Crystal & Symmetry & Theory & Result \\
\hline
SrAl2As2O7 & R32 & r²SCAN & mean atoms-in-molecules (AIM) basin volume for Sr 18.3 Å³; mean atoms-in-molecules (AIM) basin volume for Al 3.5 Å³; mean atoms-in-molecules (AIM) basin volume for As 18.9 Å³; mean atoms-in-molecules (AIM) basin volume for O 17.3 Å³ \\
SnAuScCa & F$\bar{4}$3m & r²SCAN & mean atoms-in-molecules (AIM) basin volume for Ca 13.2 Å³; mean atoms-in-molecules (AIM) basin volume for Sc 13.2 Å³; mean atoms-in-molecules (AIM) basin volume for Au 31.7 Å³; mean atoms-in-molecules (AIM) basin volume for Sn 34.7 Å³ \\
TlCaPS4 & P21/m & r²SCAN+rVV10 & mean atoms-in-molecules (AIM) basin volume for Tl 29.9 Å³; mean atoms-in-molecules (AIM) basin volume for Ca 13.6 Å³; mean atoms-in-molecules (AIM) basin volume for P 9.8 Å³; mean atoms-in-molecules (AIM) basin volume for S 29.0 Å³ \\
In$_{4}$LaBa$_{3}$ & P4/mmm & r²SCAN & mean atoms-in-molecules (AIM) basin volume for Ba 31.2 Å³; mean atoms-in-molecules (AIM) basin volume for La 27.2 Å³; mean atoms-in-molecules (AIM) basin volume for In 43.4 Å³ \\
La$_{3}$SiTe$_{2}$ & Fddd & r²SCAN+rVV10 & mean atoms-in-molecules (AIM) basin volume for La 24.4 Å³; mean atoms-in-molecules (AIM) basin volume for Si 37.8 Å³; mean atoms-in-molecules (AIM) basin volume for Te 42.9 Å³ \\
ZnAu$_{3}$La$_{3}$ & C2/m & r²SCAN & mean atoms-in-molecules (AIM) basin volume for La 23.9 Å³; mean atoms-in-molecules (AIM) basin volume for Au 30.6 Å³; mean atoms-in-molecules (AIM) basin volume for Zn 17.8 Å³ \\
ordered Sc$_{2}$Te$_{0.5}$Se$_{0.5}$ & P2$_{1}$/m & r²SCAN & mean atoms-in-molecules (AIM) basin volume for Sc 16.6 Å³; mean atoms-in-molecules (AIM) basin volume for Te 37.5 Å³; mean atoms-in-molecules (AIM) basin volume for Se 29.3 Å³ \\
ZnYSi & I4$_{1}$md & r²SCAN & mean atoms-in-molecules (AIM) basin volume for Y 16.2 Å³; mean atoms-in-molecules (AIM) basin volume for Zn 18.9 Å³; mean atoms-in-molecules (AIM) basin volume for Si 23.7 Å³ \\
Zn$_{6}$PtMg$_{2}$ & P$\bar{3}$m1 & r²SCAN & mean atoms-in-molecules (AIM) basin volume for Mg 6.6 Å³; mean atoms-in-molecules (AIM) basin volume for Pt 30.1 Å³; mean atoms-in-molecules (AIM) basin volume for Zn 17.0 Å³ \\
Zr$_{3}$In$_{2}$OF$_{12}$ & R$\bar{3}$m & r²SCAN & mean atoms-in-molecules (AIM) basin volume for In 28.5 Å³; mean atoms-in-molecules (AIM) basin volume for Zr 9.4 Å³; mean atoms-in-molecules (AIM) basin volume for O 12.8 Å³; mean atoms-in-molecules (AIM) basin volume for F 13.3 Å³ \\
ZnY$_{3}$Ge$_{3}$ & C2/m & r²SCAN & mean atoms-in-molecules (AIM) basin volume for Y 17.0 Å³; mean atoms-in-molecules (AIM) basin volume for Zn 17.3 Å³; mean atoms-in-molecules (AIM) basin volume for Ge 27.3 Å³ \\
PdIr$_{2}$Mg$_{3}$Y$_{2}$La & Amm2 & r²SCAN & mean atoms-in-molecules (AIM) basin volume for La 22.3 Å³; mean atoms-in-molecules (AIM) basin volume for Y 16.4 Å³; mean atoms-in-molecules (AIM) basin volume for Mg 7.5 Å³; mean atoms-in-molecules (AIM) basin volume for Ir 37.3 Å³; mean atoms-in-molecules (AIM) basin volume for Pd 40.7 Å³ \\